Computed values

compound, space group, system, functional, volume [Å³ per atom]
MoV2, "Fmmm, orthorhombic", -, optB86b-vdW, 14
Ag3SF, "R3, rhombohedral", -, PBEsol+D3, 17
VP2, "C2/m, monoclinic", -, r2SCAN, 14
YCaB2O6, "R-3, rhombohedral", -, r2SCAN, 12
AlB3N4, "P-43m, cubic", at 4 GPa, r2SCAN, 7
HgCd4SeTe4, "I-4m2, tetragonal", -, PET-OMAD-S (machine-learned potential), 33
Hg3Pt2Sr, "P6/mmm, hexagonal", -, r2SCAN, 23
MgYNi2Ga2, C2/m, -, HSE06, 17